Relaxed structures from a DFT study of these cases:
- atomic Cl on the Si-terminated TaSi2(10-12) surface; 1.0 Cl atoms/nm²
- subsurface interstitial Cl under the Si-terminated TaSi2(10-12) surface; 1.0 Cl atoms/nm²
- inward diffusion of Cl at the Si-terminated TaSi2(10-12) surface; 1.0 Cl atoms/nm²
- outward diffusion of Cl at the Si-terminated TaSi2(10-12) surface; 1.0 Cl atoms/nm²
- the transition state for diffusion of Cl into the Si-terminated TaSi2(10-12) surface; 1.0 Cl atoms/nm²

They can include metastable forms, forms that only their symmetry keeps from distorting, and reference structures, such as a clean host or a free molecule. Many lattices were held, and may come from another functional. Learned potentials proposed many of the starting structures, and made any amorphous part.

A slab (1 Cl, 52 Si and 24 Ta atoms), relaxed in rev-vdW-DF2 with the first 24 atoms held:
77
Lattice="9.6002 0 0 0 10.607 0 0 0 23.9" pbc="T T F"
Si 1.147 6.573 5.538
Si 5.947 6.573 5.538
Si 3.547 10.157 5.5
Si 8.347 10.157 5.5
Si 2.4 2.47 5.988
Si 7.2 2.47 5.988
Si 3.654 5.536 6.361
Si 8.454 5.536 6.361
Ta 1.2 9.047 6.38
Ta 6 9.047 6.38
Ta 0 1.433 6.81
Ta 4.8 1.433 6.81
Ta 1.2 4.425 7.24
Ta 6 4.425 7.24
Si 3.654 7.937 7.259
Si 8.454 7.937 7.259
Si 2.4 0.395 7.632
Si 7.2 0.395 7.632
Si 3.547 3.315 8.12
Si 8.347 3.315 8.12
Si 1.147 6.899 8.082
Si 5.947 6.899 8.082
Si 0 9.819 8.569
Si 4.8 9.819 8.569
Si 1.271 2.272 8.924
Si 6.046 2.261 8.921
Ta 3.576 5.79 8.978
Ta 8.381 5.783 8.98
Ta 2.391 8.772 9.426
Ta 7.184 8.76 9.399
Ta 3.6 1.17 9.836
Si 1.237 4.672 9.823
Si 6.033 4.684 9.811
Ta 8.402 1.169 9.888
Si 0.013 7.718 10.214
Si 4.792 7.751 10.203
Si 8.301 3.679 10.648
Si 1.154 0.061 10.676
Si 5.967 0.075 10.731
Si 3.552 3.652 10.677
Si 2.38 6.576 11.15
Si 7.181 6.563 11.143
Ta 5.938 2.579 11.539
Si 8.448 9.459 11.528
Ta 1.211 2.528 11.586
Si 3.683 9.641 11.558
Ta 9.595 5.547 11.963
Ta 4.8 5.559 11.97
Si 3.689 1.448 12.445
Ta 1.195 8.515 12.429
Ta 5.991 8.507 12.38
Cl 8.609 1.441 12.566
Si 7.165 4.514 12.793
Si 2.439 4.559 12.758
Si 1.363 0.327 13.222
Si 3.552 7.434 13.264
Si 8.328 7.398 13.295
Si 5.979 0.338 13.376
Si 4.786 3.282 13.835
Si 0.206 3.578 13.762
Ta 8.441 9.851 14.1
Si 1.195 6.386 14.243
Ta 3.628 9.89 14.162
Si 6.008 6.446 14.307
Ta 7.183 2.351 14.435
Ta 2.371 2.301 14.526
Ta 3.627 5.286 14.925
Ta 8.402 5.281 14.933
Si 6.046 8.879 15.016
Si 1.306 8.7 15.126
Si 4.909 1.325 15.383
Si 0.794 0.43 15.546
Si 5.972 4.388 15.726
Si 3.827 7.719 15.695
Si 8.711 7.702 15.713
Si 9.392 2.604 15.928
Si 1.326 4.48 15.892

A slab (1 Cl, 52 Si and 24 Ta atoms), relaxed in rev-vdW-DF2 with the first 24 atoms held:
77
Lattice="9.6002 0 0 0 10.607 0 0 0 23.9" pbc="T T F"
Si 1.147 6.573 5.538
Si 5.947 6.573 5.538
Si 3.547 10.157 5.5
Si 8.347 10.157 5.5
Si 2.4 2.47 5.988
Si 7.2 2.47 5.988
Si 3.654 5.536 6.361
Si 8.454 5.536 6.361
Ta 1.2 9.047 6.38
Ta 6 9.047 6.38
Ta 0 1.433 6.81
Ta 4.8 1.433 6.81
Ta 1.2 4.425 7.24
Ta 6 4.425 7.24
Si 3.654 7.937 7.259
Si 8.454 7.937 7.259
Si 2.4 0.395 7.632
Si 7.2 0.395 7.632
Si 3.547 3.315 8.12
Si 8.347 3.315 8.12
Si 1.147 6.899 8.082
Si 5.947 6.899 8.082
Si 0 9.819 8.569
Si 4.8 9.819 8.569
Si 1.258 2.268 8.907
Si 6.061 2.268 8.917
Ta 3.586 5.796 8.974
Ta 8.394 5.782 8.982
Ta 2.39 8.769 9.419
Ta 7.195 8.757 9.42
Ta 8.408 1.145 9.799
Ta 3.616 1.166 9.834
Si 1.235 4.685 9.814
Si 6.048 4.675 9.822
Si 4.784 7.759 10.216
Si 9.568 7.787 10.249
Si 1.126 0.071 10.692
Si 5.998 0.072 10.724
Si 8.332 3.559 10.727
Si 3.559 3.665 10.672
Si 7.173 6.57 11.147
Si 2.362 6.579 11.156
Ta 5.95 2.549 11.52
Ta 1.261 2.556 11.501
Si 3.641 9.644 11.572
Si 8.429 9.756 11.621
Ta 9.575 5.523 11.973
Ta 4.787 5.556 11.977
Si 3.666 1.404 12.441
Ta 1.195 8.543 12.438
Ta 5.977 8.518 12.401
Si 2.374 4.528 12.778
Si 7.16 4.483 12.787
Si 0.728 0.55 13.066
Si 6.126 0.422 13.233
Si 8.345 7.425 13.245
Si 3.537 7.42 13.256
Si 9.264 3.068 13.356
Si 4.8 3.315 13.762
Si 1.167 6.314 14.208
Ta 3.488 9.87 14.159
Si 6.037 6.373 14.275
Ta 8.36 9.801 14.268
Ta 2.392 2.352 14.468
Ta 7.146 2.327 14.698
Ta 8.417 5.169 14.907
Ta 3.622 5.266 14.915
Si 5.859 8.712 15.007
Si 1.179 8.607 15.089
Si 4.738 1.318 15.188
Si 1.117 0.353 15.38
Si 9.581 2.727 15.689
Si 8.41 7.595 15.686
Si 3.588 7.691 15.705
Si 5.913 4.34 15.753
Si 1.389 4.553 15.9
Cl 7.521 0.422 16.363

A slab (1 Cl, 52 Si and 24 Ta atoms), relaxed in rev-vdW-DF2 with the first 24 atoms held:
77
Lattice="9.6002 0 0 0 10.607 0 0 0 23.9" pbc="T T F"
Si 1.147 6.573 5.538
Si 5.947 6.573 5.538
Si 3.547 10.157 5.5
Si 8.347 10.157 5.5
Si 2.4 2.47 5.988
Si 7.2 2.47 5.988
Si 3.654 5.536 6.361
Si 8.454 5.536 6.361
Ta 1.2 9.047 6.38
Ta 6 9.047 6.38
Ta 0 1.433 6.81
Ta 4.8 1.433 6.81
Ta 1.2 4.425 7.24
Ta 6 4.425 7.24
Si 3.654 7.937 7.259
Si 8.454 7.937 7.259
Si 2.4 0.395 7.632
Si 7.2 0.395 7.632
Si 3.547 3.315 8.12
Si 8.347 3.315 8.12
Si 1.147 6.899 8.082
Si 5.947 6.899 8.082
Si 0 9.819 8.569
Si 4.8 9.819 8.569
Si 6.069 2.293 8.924
Si 1.283 2.49 8.861
Ta 3.561 5.804 9.013
Ta 8.374 5.788 9.007
Ta 7.194 8.74 9.436
Ta 2.395 8.752 9.357
Ta 3.674 1.206 9.808
Ta 8.389 1.158 9.864
Si 1.217 4.733 9.888
Si 6.016 4.679 9.854
Si 1.233 0.503 10.084
Si 9.586 7.699 10.31
Si 4.762 7.753 10.261
Si 6.055 0.106 10.666
Si 8.327 3.645 10.731
Si 3.545 3.666 10.719
Si 7.142 6.528 11.183
Si 2.326 6.568 11.25
Cl 1.768 9.582 11.54
Ta 6.002 2.529 11.59
Ta 1.198 2.564 11.612
Si 8.336 9.535 11.643
Si 4.011 9.875 11.611
Ta 4.761 5.561 12.039
Ta 9.552 5.523 12.075
Si 8.507 1.365 12.472
Si 3.631 1.509 12.467
Ta 5.925 8.463 12.487
Si 2.394 4.464 12.857
Si 7.136 4.466 12.858
Ta 0.808 8.177 13.041
Si 5.933 0.348 13.376
Si 8.023 7.256 13.448
Si 3.407 7.386 13.42
Si 1.029 0.367 13.675
Si 0.004 3.238 13.876
Si 4.814 3.214 13.878
Ta 8.293 9.823 14.194
Ta 3.556 9.867 14.248
Si 5.901 6.337 14.382
Ta 7.203 2.248 14.529
Si 1.241 6.115 14.469
Ta 2.404 2.267 14.581
Ta 3.6 5.152 15.009
Ta 8.363 5.165 15.015
Si 5.947 8.969 15.18
Si 4.891 1.188 15.418
Si 9.592 1.22 15.641
Si 1.171 9.369 15.602
Si 9.133 7.659 15.673
Si 5.99 4.275 15.803
Si 4.028 7.591 15.792
Si 1.114 4.165 15.902

A slab (1 Cl, 52 Si and 24 Ta atoms), relaxed in rev-vdW-DF2 with the first 24 atoms held:
77
Lattice="9.6002 0 0 0 10.607 0 0 0 23.9" pbc="T T F"
Si 1.147 6.573 5.538
Si 5.947 6.573 5.538
Si 3.547 10.157 5.5
Si 8.347 10.157 5.5
Si 2.4 2.47 5.988
Si 7.2 2.47 5.988
Si 3.654 5.536 6.361
Si 8.454 5.536 6.361
Ta 1.2 9.047 6.38
Ta 6 9.047 6.38
Ta 0 1.433 6.81
Ta 4.8 1.433 6.81
Ta 1.2 4.425 7.24
Ta 6 4.425 7.24
Si 3.654 7.937 7.259
Si 8.454 7.937 7.259
Si 2.4 0.395 7.632
Si 7.2 0.395 7.632
Si 3.547 3.315 8.12
Si 8.347 3.315 8.12
Si 1.147 6.899 8.082
Si 5.947 6.899 8.082
Si 0 9.819 8.569
Si 4.8 9.819 8.569
Si 1.262 2.298 8.918
Si 6.051 2.268 8.936
Ta 3.583 5.795 8.993
Ta 8.39 5.793 8.985
Ta 2.406 8.753 9.416
Ta 7.202 8.777 9.419
Ta 3.589 1.157 9.835
Ta 8.408 1.173 9.836
Si 1.241 4.68 9.836
Si 6.034 4.683 9.823
Si 4.805 7.753 10.225
Si 0.01 7.75 10.25
Si 1.148 0.057 10.531
Si 5.935 0.059 10.729
Si 3.531 3.648 10.701
Si 8.348 3.671 10.693
Si 2.377 6.594 11.192
Si 7.193 6.571 11.172
Ta 1.196 2.518 11.566
Ta 5.977 2.559 11.552
Si 3.663 9.629 11.59
Si 8.433 9.644 11.567
Ta 0.006 5.565 11.982
Ta 4.797 5.55 11.988
Si 3.724 1.419 12.433
Si 8.308 1.506 12.38
Ta 6.006 8.522 12.408
Ta 1.179 8.599 12.465
Si 2.388 4.512 12.791
Si 7.179 4.522 12.805
Cl 1.042 0.448 13.21
Si 3.563 7.429 13.276
Si 8.331 7.409 13.307
Si 5.995 0.338 13.388
Si 0.023 3.296 13.798
Si 4.791 3.256 13.843
Ta 8.433 9.863 14.138
Ta 3.619 9.879 14.214
Si 1.21 6.391 14.308
Si 5.995 6.446 14.319
Ta 2.38 2.168 14.5
Ta 7.216 2.331 14.514
Ta 3.613 5.244 14.927
Ta 8.435 5.231 14.927
Si 6.005 8.866 15.051
Si 1.227 8.747 15.202
Si 4.946 1.292 15.406
Si 9.427 1.526 15.607
Si 1.24 4.307 15.724
Si 5.985 4.394 15.726
Si 3.655 7.666 15.702
Si 8.663 7.662 15.723
Si 1.723 0.229 16.311
